DFT results

crystal & case & theory & remark & result \\
\hline
hydroxylated m-ZrO2(-111) with 4.5 bridging OH/nm² & reaction [C5H7O2]* + Ru(tmm)(CO)3 → [C5H7O2]Ru(tmm)(CO)2* + CO (Ru(tmm)(CO)3 = tricarbonyl(trimethylenemethane)ruthenium) at a full inhibitor layer of acetylacetone (enol) (bound by Hacac + OH* → C5H7O2* + H2O; 3.0 per nm²), surface cell area 1.33 nm² & rev-vdW-DF2//r²SCAN+rVV10 & not checked against measurements; from a constrained structure, not a true saddle & apparent barrier (transition state vs. separated reactants) 4.74 eV; Ea from the adsorbed state 5.16 eV \\
amorphous HfO2 surface with an OH density of 6.7 nm⁻² & reaction O-H* + HfCp(NMe2)3 → O-Hf(C5H5)(NMe2)2* + HNMe2 (HfCp(NMe2)3 = (cyclopentadienyl)tris(dimethylamido)hafnium) at a full inhibitor layer of (dimethylamino)trimethylsilane (bound by SiMe3(NMe2) + H* → SiC3H9* + C2H7N; 2.5 per nm²), less one molecule per cell,, surface cell area 1.19 nm² & rev-vdW-DF2//r²SCAN+rVV10 & not checked against measurements; one patch of a glass that a learned potential made & apparent barrier (transition state vs. separated reactants) -0.27 eV; Ea from the adsorbed state 0.69 eV; change in transition-state energy on inhibition, inhibited minus uninhibited, most favourable site on each surface 1.13 eV; reaction energy from the separated reactants to the adsorbed products -0.29 eV; reaction energy including product desorption, relative to the separated reactants -0.52 eV \\